PBEsol ΔSCF on r2SCAN+rVV10 geometries gives a surface Ru atom (bonded to 6 Al and 4 Ru, and to Si and Cl of the adsorbate; 0.2 Å above the adsorbate-free surface's top heavy atom; one of 2 alike) beside reacted SiMe2Cl2 (split into C2H6Si (on Ru) and 2 × Cl (on Al and Ru)) on clean RuAl(110) (coverage 1.00 × 10¹⁴ cm⁻²) (remark: its lab check passed, but had no case like this; its calibration, in a metal, may not carry over; other products may be lower) a Ru 3d5/2 core-level binding energy relative to EF (calibrated against one experimental peak) of 278.95 eV. RPBE ΔSCF on r2SCAN+rVV10 geometries predicts that a surface Ru atom (bonded to 9 Ru, and to N of the adsorbate; 0.1 Å above the adsorbate-free surface's top heavy atom) beside intact adsorbed MeNH2 on pristine Ru(0001) (coverage 0.99 × 10¹⁴ cm⁻²) (remark: its lab check passed, but had no case like this) has a Ru 3d5/2 core-level binding energy relative to EF (calibrated against one experimental peak) of 279.85 eV and a ruthenium 3d5/2 core-electron binding energy shift (ΔCEBE) from the same level in the substrate of -0.15 eV.